compound, symmetry, case, theory, remark, ¹³⁹La Fermi contact hyperfine coupling [MHz], anisotropic ¹³⁹La hyperfine coupling constant b (A∥ = a + 2b) [MHz]
hexagonal lanthanum sesquioxide, -, "point defect Co_{La}, charge +1, spin 5/2, about C3v symmetry, nucleus: La with 7 O at 2.34 to 2.82 Å, 5.34 Å from the atom with the most spin", DD-PBE0 on HSE06 geometries, hardly checked against measurements for such a metal; the isotropic part lacks core polarization, -0.50, 0.14
alpha-Al2O3, R-3c, "C on Al's site next to La on Al's site, charge -2, spin 1/2, about C1 symmetry, nucleus: La with 10 O at 2.13 to 3.09 Å and 1 C at 2.78 Å, part of the defect, 2.78 Å from the atom with the most spin", HSE06, the isotropic part lacks core polarization, -8.91, 1.90